{"formula": "a-MgSiO3", "case": "reaction Mg-O + NH3 → Mg-NH2 + H-O of one molecule with one Mg-O bond, at one 2.19 Å bond picked as typical, with the attacked Mg bonded to 6 O, and the leaving O to 1 Si and 3 Mg at angles of 90°, 90° and 99° to the bond, in the product", "xc": "r2SCAN+rVV10", "remark": "a learned potential made the glass; other bonds change too", "distance between the attacked Mg and the leaving O [angstrom]": 3.54, "separation between the Mg under attack and the incoming molecule's N [angstrom]": 2.08, "distance between the attacking molecule's nitrogen and the transferring hydrogen [angstrom]": 4.88, "distance between the leaving-group oxygen and the transferring hydrogen [angstrom]": 0.98}